* (3-aminopropyl)triethoxysilane adsorbed on bare Ru(0001), coverage 0.63 per nm², intact: rev-vdW-DF2 (remark: the same calculation in r2SCAN+rVV10 missed its lab check) adsorption energy (negative if bound) -2.32 eV
* CF3COOH adsorbed on amorphous SiO2 with 4.1 F per nm², coverage 0.69 per nm², intact: HSE06-D3//r2SCAN+rVV10 (remark: not checked against measurements; one small patch, and a learned potential made the glass; the surface is metastable, as it has a lower form) adsorption energy (negative if bound) -0.52 eV
* acetone adsorbed on Si(100)-(2×1), with one Cl on each dimer atom, associative (non-dissociative) adsorption at 0.85 nm⁻²: ωB97M-V//r2SCAN+rVV10 (remark: not checked against measurements; at best metastable, as a reacted form is lower in r2SCAN+rVV10) adsorption energy (negative if bound) -0.28 eV
* H adsorbed on the clean a-Al2O3 surface, 0.90 adsorbates per nm²: r2SCAN+rVV10 (remark: not checked against measurements; a self-trapped state could be lower; the gap nearly closes, so it's sensitive to the cell and method; one small patch, and a learned potential made the glass) adsorption energy (negative if bound) -0.95 eV, adsorption energy (against half a free H2 molecule) 1.39 eV
* ZrCl4 adsorbed on fluorinated wurtzite ZnO(10-10), with 11.9 F per nm², coverage 0.75 per nm², intact: RPBE-D3//r2SCAN+rVV10 (remark: not checked against measurements; the surface is metastable, as it has a lower form; at best metastable, as a reacted form is lower in r2SCAN+rVV10; a bond of the surface opens) adsorption energy (negative if bound) -0.75 eV
* MoF5 on B-precovered Mo(110) (23.2 B/nm²), 1.12 nm² surface supercell: optB88-vdW//rev-vdW-DF2 (remark: the same calculation in rev-vdW-DF2 missed its lab check on clean surfaces; a ligand has nearly left the adsorbed molecule) adsorption energy (negative if bound) -2.15 eV
* Al(C2H5)2Cl adsorbed on Al-terminated RuAl(100): rev-vdW-DF2 (remark: this method missed its lab check) adsorption energy (negative if bound) -1.95 eV, formation energy (against Al(s), CH4(g), HCl(g) and H2(g)) -0.22 eV
* SiCl4 adsorbed on bare β-Si3N4(10-10), coverage 0.76 per nm², intact: r2SCAN+rVV10 (remark: not checked against measurements; at best metastable, as a reacted form is lower in r2SCAN+rVV10) adsorption energy (negative if bound) -0.80 eV
* CF2 on an a-HfO2 surface with an OH density of 6.7 nm⁻², associative (non-dissociative) adsorption at 0.84 nm⁻²: RPBE-D3//r2SCAN+rVV10 (remark: not checked against measurements; partly dissociated, with a bond stretched by over 18%; one small patch, and a learned potential made the glass; at best metastable, as a reacted form is lower in r2SCAN+rVV10; a bond of the surface opens) adsorption energy (negative if bound) -1.03 eV
* AlMe3 adsorbed on GaN(0001), with H on three in four of the top Ga atoms, coverage 0.95 per nm², intact: HSE06-D3//r2SCAN+rVV10 (remark: not checked against measurements; the slab has an unscreened polarization field; counts from the monomer, though the vapour can be largely dimers; a bond of the surface opens) adsorption energy (negative if bound) -1.85 eV
* atomic F adsorbed on bare diamond(100), with symmetric dimers (2×1), 0.99 adsorbates per nm²: ωB97M-V//r2SCAN+rVV10 (remark: the same calculation in r2SCAN+rVV10 missed its lab check) adsorption energy (negative if bound) -4.25 eV, adsorption energy (against half a free F2 molecule) -3.43 eV
* CF3 adsorbed on clean Ge(100)-(2×2), primitive cell, buckled dimers, associative (non-dissociative) adsorption at 0.78 nm⁻²: ωB97M-V//r2SCAN+rVV10 (remark: the same calculation in r2SCAN+rVV10 missed its lab check) adsorption energy (negative if bound) -2.57 eV
* Hf(MeCp)2Me(OMe) adsorbed on TiN(111), with a full layer of NH in the places of the next N, associative (non-dissociative) adsorption at 0.68 nm⁻²: rev-vdW-DF2 (remark: not checked against measurements; an idealized termination) adsorption energy (negative if bound) -0.72 eV